| compound | system | functional | remark | oxygen-17 quadrupolar coupling C_Q [MHz] |
|---|---|---|---|---|
| amorphous InGaZnO4 | O atom (bonded to 2 In and 2 Zn; 3.31 Å from the defect) at an O vacancy holding two H (charge +2; as one H on metal and a hydroxyl; the missing O was bonded to 1 In, 1 Ga and 1 Zn; nearest metals Ga at 1.8 Å, In at 2.4 Å, Zn at 2.5 Å, Zn at 3.0 Å and Ga at 3.6 Å) | HSE06 on r2SCAN geometries | such values missed their lab check; a learned potential made the glass | 2.34 |